Within hybrid DFT (HSE06), La substituting for Y in Y2PtCu4Ga3 (P-4m2) (1 in 8) (remark: doubtful: the cells may differ in a second way, such as a distortion that only some of them made, so their differences needn't come from the stated change) is found to have a substitution energy of -0.04 eV.